crystal; space group; method; intensity reflection coefficient at 450 nm [%]; intensity reflection coefficient at 550 nm [%]; intensity reflection coefficient at 633 nm [%]; intensity reflection coefficient at 650 nm [%]
NbSc₅C₄; No. 12; r2SCAN; 31; 42; 51; 51
MgLa₃; No. 139; r2SCAN; 68; 71; 72; 72